Calculated properties

Calculations on ordered ZrBr2.5Cl1.5 (P1, #1) (+2.4% biaxial strain in the (010) plane) with PBE+D3(BJ) yield a distance from chlorine to the furthest atom in its first coordination sphere of 2.684 angstrom and an out-of-plane strain normal to (010) of -0.875 %.
Calculations on Ge3Ga2Te6 (R3m) (+1% biaxial strain in the (0001) plane) with vdW-DF-cx yield an electronic DOS in a window of about ±0.4 eV centered on the Fermi energy of 0.326 states/eV per atom, a strain energy per atom of 1.695 meV atom⁻¹ and an average in-plane stress (tensile positive) of 0.931 GPa.
With LAK, we obtain for Li3SbTe4 (Pm-3m, #221) (remark: doubtful: it includes the strain energy of another functional's geometry) an enthalpy of formation of -0.19 eV/atom.
With HSE06@PBE, we obtain for CdPbS2 (P-4m2, #115) (on the lattice of CdHgS2) a calculated lowest direct band-gap energy E_dir of 1.628 eV.
Calculations on an atomically thin sheet of Bi3SbTe6 (+3.2% biaxial strain in its plane) with r2SCAN (remark: doubtful) yield an ionisation energy of 5.62 eV.
With LDA, we obtain for GaInNSb (P3m1, #156) (at 0.5 GPa) an electronic DOS in a window of about ±0.4 eV centered on the Fermi energy of 0.282 states/eV per atom.
With PBE, we obtain for Ta2NbVO10 (Pm) (remark: doubtful) an electron effective mass m* of 3.94 m₀.
With PBEsol, we obtain for LiInSn2O6 (R3, #146) an electron effective mass m* of 0.25 m₀.
With MACE-MPA-0 (machine-learned potential), we obtain for CdMnSe2 (Cm) a volume of 28.3 Å3/atom.
Calculations on ordered In0.6Al0.4Sb (Imm2, #44) with r2SCAN yield a density ρ of 5.102 g/cc, a mean nearest-neighbour (NN) spacing of 2.733 angstrom, an a-axis lattice constant of 4.528 angstrom, a lattice parameter b of 22.65 angstrom, a c-axis length of 6.393 angstrom and an average of the 4 shortest interatomic distances from the In site of 2.824 angstrom.
Calculations on PtNi2Al3 (Fmm2, #42) (+1.2% uniaxial strain along [100]) with EAM (force field) yield a volume of 14.5 Å3/atom.
With r2SCAN+D3(BJ), we obtain for SnMgO2 (P4/nmm, #129) (remark: doubtful: it includes the strain energy of another functional's geometry) an enthalpy of formation of -2.03 eV/atom.
Calculations on Zr2InB (P63/mmc, #194) with r2SCAN yield a volume of 19.8 Å3/atom.
With MACE-MPA-0 (machine-learned potential), we obtain for ordered Ta0.375Nb0.625N (P3m1, #156) (-2.4% biaxial strain in the (0001) plane) a volume of 10.6 Å3/atom.
With PBEsol, we obtain for MoVN2 (Pmm2, #25) (remark: doubtful: it includes the strain energy of another functional's geometry) an enthalpy of formation of -0.98 eV/atom.
With PBE, we obtain for In6NSb5 (P-4m2, #115) a volume of 32.2 Å3/atom.
Calculations on Pb2TiSnO6 (P4/mmm, #123) with HSE06 yield a calculated E_g of 3.09 eV.
With PET-MAD-S 1.6 (machine-learned potential), we obtain for In2GaSb2As (Cm) an elastic Debye temperature θ_D of 226.8 K.
With PET-OMat-S (machine-learned potential), we obtain for Ta2Nb5C7 (C2/m) (C2/m order with 48% unlike pairs) a ΔE relative to the C2/m ordered structure (33% unlike pairs) of -1.027 meV atom⁻¹.
With MACE-MPA-0 (machine-learned potential), we obtain for In3GaAs3Sb (Amm2, #38) a modulus of rigidity (Hill average) of 20.10 GPa, a Hill Young's modulus E_H of 52.73 GPa, a Hill-averaged Poisson ratio of 0.312, a Vickers hardness H_V from an empirical formula of 3.034 GPa, a v_L (polycrystal) of 3.734 km/s and a polycrystalline transverse sound velocity of 1.952 km/s.
Calculations on BaInAlO4 (R3m, #160) with MACE-MPA-0 (machine-learned potential) yield a volume of 14.7 Å3/atom.
Calculations on Cs2Mn2O3 (P21/c, #14) with r2SCAN yield a magnetization M of 0.00 μB per atom.
Calculations on Ba2AlNbO6 (Fm-3m, #225) with AM05 (remark: without LO-TO splitting) yield a highest-frequency Γ mode without LO–TO splitting of 758 cm-1.
With PBE, we obtain for Mo2Co (Fm-3m, #225) (at 4 GPa) an electronic DOS in a window of about ±0.2 eV centered on the Fermi energy of 1.259 states/eV per atom.